DFT results

r²SCAN+U gives triclinic Ca1 Mn1 O8 P2 Sr1 (space group P-1) a zz component of the Sr electric-field-gradient tensor in its principal axis system of -7.09 ×10²¹ V/m², a quadrupole asymmetry parameter for strontium of 0.65, a Sr quadrupolar coupling magnitude of 52.3 MHz, a position of the highest-frequency peak in the strontium NQR spectrum of 8.41 MHz, a zz component of the Ca electric-field-gradient tensor in its principal axis system of -2.12 ×10²¹ V/m² and a quadrupole asymmetry parameter for calcium of 0.89.
r2SCAN meta-GGA predicts that trigonal Cu2 Pt7 (space group P-31m) has a zz component of the Cu electric-field-gradient tensor in its principal axis system of -0.12 ×10²¹ V/m², a quadrupole asymmetry parameter for copper of 0.00, a Cu quadrupolar coupling magnitude of 0.664 MHz and a position of the highest-frequency peak in the copper NQR spectrum of 0.332 MHz.
r2SCAN meta-GGA predicts that hexagonal Ba5 In1 Zn5 (space group P-6m2) has a zz component of the In electric-field-gradient tensor in its principal axis system of -2.64 ×10²¹ V/m², a quadrupole asymmetry parameter for indium of 0.00, an In quadrupolar coupling magnitude of 49.4 MHz and a position of the highest-frequency peak in the indium NQR spectrum of 8.23 MHz.
r2SCAN meta-GGA gives rhombohedral SrSiF6 (strontium hexafluorosilicate) (space group R-3m) a zz component of the Sr electric-field-gradient tensor in its principal axis system of 0.61 ×10²¹ V/m², a quadrupole asymmetry parameter for strontium of 0.00, a Sr quadrupolar coupling magnitude of 4.46 MHz, a position of the highest-frequency peak in the strontium NQR spectrum of 0.744 MHz, a zz component of the Si electric-field-gradient tensor in its principal axis system of -0.27 ×10²¹ V/m² and a quadrupole asymmetry parameter for silicon of 0.00.
r2SCAN meta-GGA predicts that monoclinic Mg1 Na1 O6 W1 Y1 (space group P21) has a zz component of the Na electric-field-gradient tensor in its principal axis system of -0.71 ×10²¹ V/m², a quadrupole asymmetry parameter for sodium of 0.77, a Na quadrupolar coupling magnitude of 1.80 MHz, a position of the highest-frequency peak in the sodium NQR spectrum of 0.983 MHz, a zz component of the Y electric-field-gradient tensor in its principal axis system of -5.68 ×10²¹ V/m² and a quadrupole asymmetry parameter for yttrium of 0.32.
r²SCAN+rVV10 predicts that La2Tc2Br (space group P63/mmc) has a zz component of the La electric-field-gradient tensor in its principal axis system of 0.47 ×10²¹ V/m², a quadrupole asymmetry parameter for lanthanum of 0.00, a La quadrupolar coupling magnitude of 2.35 MHz, a position of the highest-frequency peak in the lanthanum NQR spectrum of 0.503 MHz, a zz component of the Tc electric-field-gradient tensor in its principal axis system of -3.57 ×10²¹ V/m² and a quadrupole asymmetry parameter for technetium of 0.00.
r2SCAN meta-GGA gives rhombohedral Ba2 Co1 Ga6 Ir1 (space group R-3m) a zz component of the Ba electric-field-gradient tensor in its principal axis system of -5.15 ×10²¹ V/m², a quadrupole asymmetry parameter for barium of 0.00, a Ba quadrupolar coupling magnitude of 29.4 MHz, a position of the highest-frequency peak in the barium NQR spectrum of 14.7 MHz, a zz component of the Co electric-field-gradient tensor in its principal axis system of 0.88 ×10²¹ V/m² and a quadrupole asymmetry parameter for cobalt of 0.00.
r²SCAN+U+rVV10 predicts that trigonal Cl6 Mg1 Mn1 Tl1 (space group P-3) has a zz component of the Mg electric-field-gradient tensor in its principal axis system of 0.42 ×10²¹ V/m², a quadrupole asymmetry parameter for magnesium of 0.00, a Mg quadrupolar coupling magnitude of 2.03 MHz, a position of the highest-frequency peak in the magnesium NQR spectrum of 0.610 MHz, a zz component of the Mn electric-field-gradient tensor in its principal axis system of 1.66 ×10²¹ V/m² and a quadrupole asymmetry parameter for manganese of 0.00.
r2SCAN meta-GGA predicts that hexagonal Nb1 Ti3 (space group P63/mmc) has a zz component of the Ti electric-field-gradient tensor in its principal axis system of 0.60 ×10²¹ V/m², a quadrupole asymmetry parameter for titanium of 0.18, a Ti quadrupolar coupling magnitude of 3.57 MHz, a position of the highest-frequency peak in the titanium NQR spectrum of 0.762 MHz, a zz component of the Nb electric-field-gradient tensor in its principal axis system of 2.17 ×10²¹ V/m² and a quadrupole asymmetry parameter for niobium of 0.00.
r2SCAN meta-GGA predicts that Ca2Rh3PdSn4 (space group P-4m2) has a zz component of the Ca electric-field-gradient tensor in its principal axis system of 0.85 ×10²¹ V/m², a quadrupole asymmetry parameter for calcium of 0.38, a Ca quadrupolar coupling magnitude of 0.837 MHz, a position of the highest-frequency peak in the calcium NQR spectrum of 0.177 MHz, a zz component of the Pd electric-field-gradient tensor in its principal axis system of 5.92 ×10²¹ V/m² and a quadrupole asymmetry parameter for palladium of 0.00.
r2SCAN meta-GGA predicts that tetragonal Ag1 In2 Y2 (space group P4/mbm) has a zz component of the Y electric-field-gradient tensor in its principal axis system of -5.51 ×10²¹ V/m², a quadrupole asymmetry parameter for yttrium of 0.57, a zz component of the Ag electric-field-gradient tensor in its principal axis system of 3.22 ×10²¹ V/m², a quadrupole asymmetry parameter for silver of 0.00, a zz component of the In electric-field-gradient tensor in its principal axis system of -14.4 ×10²¹ V/m² and a quadrupole asymmetry parameter for indium of 0.17.
r2SCAN meta-GGA predicts that hexagonal Ga1 Pt2 (space group P63/mmc) has a zz component of the Ga electric-field-gradient tensor in its principal axis system of 9.32 ×10²¹ V/m², a quadrupole asymmetry parameter for gallium of 0.00, a Ga quadrupolar coupling magnitude of 38.5 MHz and a position of the highest-frequency peak in the gallium NQR spectrum of 19.3 MHz.
r2SCAN meta-GGA predicts that tetragonal Al2 Au1 La1 Rh1 (space group P4/nmm) has a zz component of the La electric-field-gradient tensor in its principal axis system of 0.96 ×10²¹ V/m², a quadrupole asymmetry parameter for lanthanum of 0.00, a La quadrupolar coupling magnitude of 4.77 MHz, a position of the highest-frequency peak in the lanthanum NQR spectrum of 1.02 MHz, a zz component of the Rh electric-field-gradient tensor in its principal axis system of 8.25 ×10²¹ V/m² and a quadrupole asymmetry parameter for rhodium of 0.00.
r2SCAN meta-GGA predicts that tetragonal Ge4 Pt1 Rh3 Y2 (space group P-4m2) has a zz component of the Y electric-field-gradient tensor in its principal axis system of 3.16 ×10²¹ V/m² and a quadrupole asymmetry parameter for yttrium of 0.09.
r²SCAN+rVV10 gives monoclinic C17H18O4S (space group P21) a zz component of the S electric-field-gradient tensor in its principal axis system of 6.98 ×10²¹ V/m², a quadrupole asymmetry parameter for sulfur of 0.28, a S quadrupolar coupling magnitude of 11.7 MHz and a position of the highest-frequency peak in the sulfur NQR spectrum of 5.93 MHz.
r2SCAN meta-GGA gives orthorhombic Au2 Co1 La5 (space group Pbam) a zz component of the Co electric-field-gradient tensor in its principal axis system of -9.38 ×10²¹ V/m², a quadrupole asymmetry parameter for cobalt of 0.68, a Co quadrupolar coupling magnitude of 95.3 MHz and a position of the highest-frequency peak in the cobalt NQR spectrum of 19.4 MHz.
r2SCAN meta-GGA gives rhombohedral Al1 Au2 La1 (space group R-3m) a zz component of the La electric-field-gradient tensor in its principal axis system of -5.77 ×10²¹ V/m², a quadrupole asymmetry parameter for lanthanum of 0.00, a La quadrupolar coupling magnitude of 28.7 MHz, a position of the highest-frequency peak in the lanthanum NQR spectrum of 6.16 MHz, a zz component of the Al electric-field-gradient tensor in its principal axis system of 1.54 ×10²¹ V/m² and a quadrupole asymmetry parameter for aluminum of 0.00.
r2SCAN meta-GGA predicts that rhombohedral C1 Ga6 La12 (space group R-3) has a zz component of the Ga electric-field-gradient tensor in its principal axis system of 5.39 ×10²¹ V/m², a quadrupole asymmetry parameter for gallium of 0.92, a Ga quadrupolar coupling magnitude of 22.3 MHz, a position of the highest-frequency peak in the gallium NQR spectrum of 12.6 MHz, a zz component of the C electric-field-gradient tensor in its principal axis system of 0.06 ×10²¹ V/m² and a quadrupole asymmetry parameter for carbon of 0.00.
r2SCAN meta-GGA gives orthorhombic Au3 La1 Sn2 (space group Immm) a zz component of the La electric-field-gradient tensor in its principal axis system of -2.44 ×10²¹ V/m², a quadrupole asymmetry parameter for lanthanum of 1, a La quadrupolar coupling magnitude of 12.2 MHz and a position of the highest-frequency peak in the lanthanum NQR spectrum of 2.33 MHz.
r²SCAN+rVV10 predicts that monoclinic Ba1 Na1 Nb1 Se4 (space group P21/m) has a zz component of the Na electric-field-gradient tensor in its principal axis system of 0.40 ×10²¹ V/m², a quadrupole asymmetry parameter for sodium of 0.07, a Na quadrupolar coupling magnitude of 1.01 MHz, a position of the highest-frequency peak in the sodium NQR spectrum of 0.506 MHz, a zz component of the Ba electric-field-gradient tensor in its principal axis system of -4.94 ×10²¹ V/m² and a quadrupole asymmetry parameter for barium of 0.34.
r²SCAN+rVV10 predicts that CsCu2TaS4 (space group Ama2) has a zz component of the Cs electric-field-gradient tensor in its principal axis system of -2.45 ×10²¹ V/m², a quadrupole asymmetry parameter for cesium of 0.68, a Cs quadrupolar coupling magnitude of 0.203 MHz, a position of the highest-frequency peak in the cesium NQR spectrum of 0.041 MHz, a zz component of the Ta electric-field-gradient tensor in its principal axis system of -10.6 ×10²¹ V/m² and a quadrupole asymmetry parameter for tantalum of 0.18.
r2SCAN meta-GGA predicts that Au3Ge2Sb2 (space group P-1) has a zz component of the Ge electric-field-gradient tensor in its principal axis system of -5.87 ×10²¹ V/m², a quadrupole asymmetry parameter for germanium of 0.77, a Ge quadrupolar coupling magnitude of 27.8 MHz, a position of the highest-frequency peak in the germanium NQR spectrum of 4.40 MHz, a zz component of the Sb electric-field-gradient tensor in its principal axis system of -8.99 ×10²¹ V/m² and a quadrupole asymmetry parameter for antimony of 0.11.
r2SCAN meta-GGA predicts that orthorhombic Ag1 As1 O4 Sr1 (space group Imma) has a zz component of the Ag electric-field-gradient tensor in its principal axis system of -18.9 ×10²¹ V/m², a quadrupole asymmetry parameter for silver of 0.64, a zz component of the Sr electric-field-gradient tensor in its principal axis system of -8.60 ×10²¹ V/m², a quadrupole asymmetry parameter for strontium of 0.37, a Sr quadrupolar coupling magnitude of 63.4 MHz and a position of the highest-frequency peak in the strontium NQR spectrum of 10.4 MHz.
r2SCAN meta-GGA gives orthorhombic As1 Cs1 O4 Tl2 (space group Imm2) a zz component of the Cs electric-field-gradient tensor in its principal axis system of 5.52 ×10²¹ V/m², a quadrupole asymmetry parameter for cesium of 0.73, a Cs quadrupolar coupling magnitude of 0.458 MHz, a position of the highest-frequency peak in the cesium NQR spectrum of 0.092 MHz, a zz component of the Tl electric-field-gradient tensor in its principal axis system of -9.86 ×10²¹ V/m² and a quadrupole asymmetry parameter for thallium of 0.45.